Calculated properties

Q: What does HSE give for a neutral P vacancy (site 3 of 4) in In2AlP2As [Cm] (36-atom cell)?
A: The computed widest gap near the Fermi level is 0.845 eV and the computed gap between filled and empty levels is 0.000 eV.

Task: estimate the HSE12 result for the (010) facet of CrIr₅ [Cmmm, No. 65] (5.7 Å thin film).
Answer: net magnetic moment 0.20 μB per atom

Q: What does LDA give for S substituting for Sb (8-fold site) in RbSb [P21/c] (1 in 16)?
A: The net spin moment of the cell is 1 μB and the largest spin moment on one atom is 0.448 μB.

Task: estimate the PBEsol+DMFT result for a neutral H interstitial in BaMn2As2O [P4/mmm] (24-atom cell).
Answer: largest lasting moment of a d shell in the paramagnet 3.705 μB and largest instantaneous moment of a d shell 3.860 μB

Task: estimate the PBEsol+D3(BJ) result for the neutral V(Te) defect (site 3 of 3) in InGa₇Te₃Se₅ [P3m1, No. 156] (48-atom supercell, referenced to the pure elements) (remark: doubtful: it includes the strain energy of another functional's geometry).
Answer: formation energy 0.81 eV

Q: What does HISS give for the (110) surface of Rb3As2 [C2/c] (6.3 Å film)?
A: The work function is 1.63 eV.

Q: What does r²SCAN give for the Rh(Co) defect in Hf₃Co [Cmcm, No. 63] (25% Rh substitution)?
A: The density of states within about 0.4 eV of the Fermi level is 1.095 states/eV per atom.

Task: estimate the TM result for the (11-20) surface of Ta2W [P-3m1] (9.1 Å film).
Answer: work function 4.80 eV

Task: estimate the GGA-PBEsol result for Li₄Y₃LuPt₄Ge₄ [P4̄3m, No. 215].
Answer: hole mass (harmonic mean over directions) 0.241 m_e and energy of mixing from LiLuPtGe and LiYPtGe in the F-43m structure 0.023 meV/atom

Task: estimate the r²SCAN+rVV10 result for the Sc(W) defect in hexagonal WSi₂ [P6₂22, No. 180] (1 out of 9).
Answer: substitution energy -0.35 eV

Task: estimate the r²SCAN+D3(BJ)-ATM result for Ti₆TaAlC₄ [P6̄m2, No. 187].
Answer: density of states within about 0.4 eV of the Fermi level 0.444 states/eV per atom

Q: What does WC give for the neutral V(P) defect (site 6 of 6) in In₃GaAl₂P₆ [Cm, No. 8] (36 atoms per supercell)?
A: The computed widest gap near the Fermi level is 0.692 eV and the computed gap between filled and empty levels is 0.000 eV.

Q: What does PET-OMAD-S (machine-learned potential) give for ordered PbS₀.₂₅Se₀.₇₅ [P2₁/m, No. 11] (remark: without LO-TO splitting)?
A: The highest zone-center phonon frequency is 171 cm⁻¹.

Q: What does HSE12 give for K₄NiPdTe₄ [C2/m, No. 12]?
A: The hole mass (harmonic mean over directions) is 0.465 m_e.

Task: estimate the HSEsol result for the (110) surface of HfIrCoIn [F-43m] (9.0 Å film) (remark: doubtful: it includes the strain energy of another functional's geometry).
Answer: surface energy 2.15 J/m²

Task: estimate the r²SCAN+rVV10 result for the (010) facet of HgZn₃STe₃ [Amm2, No. 38] (21.2 Å thin film).
Answer: ionization potential 5.41 eV